Computed values

r²SCAN run on (001)-oriented LaCCl surface [C2/m] finished: E_vac − E_F = 4.51 eV
r²SCAN run on (101̄1)-oriented AlCo₃Lu₂ surface [R3̄m] finished: E_vac − E_F = 2.91 eV
r²SCAN run on Fe4Ga [I4/m], (121) surface finished: E_vac − E_F = 4.76 eV
r²SCAN run on (310)-oriented PuSb₃ surface [C2/m] finished: E_vac − E_F = 4.18 eV
r²SCAN+rVV10 run on Sc3Ni2Ir [P-3m1], (01-14) surface finished: E_vac − E_F = 3.86 eV
r²SCAN run on Tm5MgIn3 [P63/mcm], (10-12) surface finished: E_vac − E_F = 3.60 eV
r²SCAN run on (110)-oriented Au₇Cu surface [Fm3̄m] finished: E_vac − E_F = 5.02 eV
r²SCAN run on AuCu3-type YTl3 [Pm-3m], (211) surface finished: E_vac − E_F = 3.70 eV